DFT results

With GFN1-xTB (tight binding), we obtain for SnSi2Ge3 in #44 (-3% [010] uniaxial strain) a strain energy of 6.962 meV atom⁻¹ and a uniaxial normal stress (compression negative) of -3.071 GPa. Calculations on the Ni-Cu compound NiCu4 in #12 ((001) biaxial strain, ε = -1.5%) with PET-OMAD-S (machine-learned potential) yield a strain energy of 3.199 meV atom⁻¹ and an average in-plane stress (σ_xx + σ_yy)/2 (tensile > 0) of -3.209 GPa. Calculations on Al2PAs in #160 ((0001) biaxial strain, ε = -1.2%) with r²SCAN yield a strain energy of 3.822 meV atom⁻¹ and an average in-plane stress (σ_xx + σ_yy)/2 (tensile > 0) of -2.329 GPa. With GGA-PBE, we obtain for cuprite (cuprous oxide) (+0.75% [001] uniaxial strain) a strain energy of 0.012 meV atom⁻¹ and a uniaxial normal stress (compression negative) of 0.185 GPa. With GGA-PBEsol, we obtain for BaSrHf2O6 in Fm-3m (+3% biaxial strain in the (001) plane) a strain energy of 28.02 meV atom⁻¹ and an average in-plane stress (σ_xx + σ_yy)/2 (tensile > 0) of 10.13 GPa. With r²SCAN, we obtain for Ba3Ti2ZrO9 (barium titanium zirconium oxide) in #65 ((001) biaxial strain, ε = -2.4%) a strain energy of 19.16 meV atom⁻¹ and an average in-plane stress (σ_xx + σ_yy)/2 (tensile > 0) of -9.679 GPa. Calculations on Ba2TiSnO6 (barium titanium tin oxide) in #123 ((100) biaxial strain, ε = -0.8%) with PET-MAD-S 1.6 (machine-learned potential) yield a strain energy of 1.875 meV atom⁻¹ and an average in-plane stress (σ_xx + σ_yy)/2 (tensile > 0) of -2.828 GPa. With GGA-PBE, we obtain for In3AsSb2 in Imm2 (-1.5% uniaxial strain along [100]) a strain energy of 1.393 meV atom⁻¹ and a uniaxial normal stress (compression negative) of -0.876 GPa. With DFT-LDA, we obtain for CuAu-I GaAlAs2 (-1% [001] uniaxial strain) a strain energy of 0.556 meV atom⁻¹ and a uniaxial normal stress (compression negative) of -0.764 GPa. Calculations on GeSiO4 in #14 (-0.5% [100] uniaxial strain) with GGA-PBE yield a strain energy of 0.216 meV atom⁻¹ and a uniaxial normal stress (compression negative) of -1.579 GPa. Calculations on Mn2STe in #160 (+0.75% shear deformation between [0001] and [11-20]) with SevenNet-l3i5 (machine-learned potential) yield a strain energy of 0.050 meV atom⁻¹ and a shear stress τ of 0.081 GPa. With SevenNet-0+D3(BJ) (machine-learned potential), we obtain for HfTi3O8 (hafnium titanium oxide) in #115 ((100) biaxial strain, ε = +0.5%) a strain energy of 0.528 meV atom⁻¹ and an average in-plane stress (σ_xx + σ_yy)/2 (tensile > 0) of 1.371 GPa. Calculations on Al2NP in #156 ((10-10) biaxial strain, ε = -1.5%) with MACE-MPA-0 (machine-learned potential) yield a strain energy of 4.722 meV atom⁻¹ and an average in-plane stress (σ_xx + σ_yy)/2 (tensile > 0) of -3.333 GPa. Calculations on tetragonal perovskite potassium niobate (-1.5% [110] uniaxial strain) with WC yield a strain energy of 2.378 meV atom⁻¹ and a uniaxial normal stress (compression negative) of -3.992 GPa. Calculations on HgZn3S2Te2 in #156 ((0001) biaxial strain, ε = -1%) with PET-MAD-S 1.6 (machine-learned potential) yield a strain energy of 1.701 meV atom⁻¹ and an average in-plane stress (σ_xx + σ_yy)/2 (tensile > 0) of -1.077 GPa. With WC, we obtain for Ba3Cd2Sb4 (barium cadmium antimonide) in #12 (+1% [010] uniaxial strain) a strain energy of 0.354 meV atom⁻¹ and a uniaxial normal stress (compression negative) of 0.323 GPa. With SevenNet-l3i5 (machine-learned potential), we obtain for SnSi5C6 in #156 (-1.5% [0001] uniaxial strain) a strain energy of 3.204 meV atom⁻¹ and a uniaxial normal stress (compression negative) of -6.016 GPa. With GGA-PBEsol, we obtain for SrCa2F6 (strontium calcium fluoride) in #164 ((0001) biaxial strain, ε = -3.6%) a strain energy of 15.43 meV atom⁻¹ and an average in-plane stress (σ_xx + σ_yy)/2 (tensile > 0) of -5.031 GPa. Calculations on Nb3TiO8 (niobium titanium oxide) in #65 (-4.5% [010] uniaxial strain, lateral dimensions fixed) with MACE-MPA-0 (machine-learned potential) yield a strain energy of 35.46 meV atom⁻¹ and a uniaxial normal stress (compression negative) of -22.68 GPa. With PET-OMAD-S+D3(BJ) (machine-learned potential), we obtain for Cd4HgTe5 in I-4 (+2% biaxial strain in the (001) plane, other dimensions held) a strain energy of 7.419 meV atom⁻¹ and an average in-plane stress (σ_xx + σ_yy)/2 (tensile > 0) of 1.723 GPa. Calculations on Zr6CN5 in #10 (+3.6% [100] uniaxial strain, lateral dimensions fixed) with PET-OMat-S (machine-learned potential) yield a strain energy of 19.07 meV atom⁻¹ and a uniaxial normal stress (compression negative) of 13.33 GPa. With CHGNet 0.3.0+D3(BJ) (machine-learned potential), we obtain for tin dioxide in #152 ((10-10) biaxial strain, ε = -0.5%) a strain energy of -0.299 meV atom⁻¹ and an average in-plane stress (σ_xx + σ_yy)/2 (tensile > 0) of -1.459 GPa. With GGA-PBE, we obtain for Sc2BiAlO6 (scandium bismuth aluminum oxide) in #146 (+2.25% shear deformation between [11-20] and [0001]) a strain energy of 1.273 meV atom⁻¹ and a shear stress τ of 1.472 GPa. With GGA-PBEsol, we obtain for Mg2CdO3 (magnesium cadmium oxide) in #71 ((001) biaxial strain, ε = -3%) a strain energy of 19.70 meV atom⁻¹ and an average in-plane stress (σ_xx + σ_yy)/2 (tensile > 0) of -9.913 GPa.